r2SCAN meta-GGA gives a Zn atom (bonded to 4 O; 3.60 Å from the defect) at an O vacancy (charge +2; the missing O was bonded to 4 Zn; nearest metals Zn at 2.1 Å, Zn at 2.6 Å, Zn at 2.7 Å, Zn at 2.8 Å and Zn at 3.4 Å) in gallium zinc oxide (amorphous, 1 Ga per 5 Zn) (remark: not checked against measurements; a learned potential made the glass; without the cell's charged background, about 0.2 eV higher per unit of positive charge; with the core hole its sign may differ) an initial-state Zn 1s binding-energy shift (relative to its element's mean in the defect-free film) of 0.00 eV and an initial-state Zn 1s binding-energy shift (relative to the same atom without the defect) of 0.20 eV. r2SCAN meta-GGA predicts that a Zn atom (bonded to 4 O; 3.42 Å from the defect) (the higher in shift of 2 such) at an O vacancy holding one H (charge -1; as H on metal; the missing O was bonded to 4 Zn; nearest metals Zn at 1.8 Å, Zn at 1.8 Å, Zn at 2.0 Å, Zn at 2.1 Å and Zn at 2.9 Å) in amorphous In-Zn oxide (In:Zn = 1:2) (remark: not checked against measurements; a learned potential made the glass; it may ionize in a larger cell; metals trap two of the electrons, and in HSE06 such forms are almost never as stable as charge +1; without the cell's charged background, about 0.2 eV higher per unit of positive charge; with the core hole its sign may differ) has an initial-state Zn 1s binding-energy shift (relative to its element's mean in the defect-free film) of 0.22 eV and an initial-state Zn 1s binding-energy shift (relative to the same atom without the defect) of -0.03 eV. r2SCAN meta-GGA predicts that a Zn atom (neighbours O at 1.91, 1.96 and 2.13 Å; H at 1.79 Å; nearest metal Zn at 2.67 Å; 1.79 Å from the defect) at an O vacancy holding one H (charge -1; as H on metal; the missing O was bonded to 1 In and 3 Zn; nearest metals Zn at 1.8 Å, Zn at 2.0 Å, Zn at 2.2 Å, In at 2.7 Å and Zn at 3.0 Å) in indium zinc oxide (amorphous, 1 In per 5 Zn) (remark: not checked against measurements; a learned potential made the glass; it may ionize in a larger cell; metals trap two of the electrons, and in HSE06 such forms are almost never as stable as charge +1; includes a lasting rearrangement of the glass; without the cell's charged background, about 0.2 eV higher per unit of positive charge; with the core hole its sign may differ) has an initial-state Zn 1s binding-energy shift (relative to its element's mean in the defect-free film) of 0.70 eV and an initial-state Zn 1s binding-energy shift (relative to the same atom without the defect) of 0.62 eV.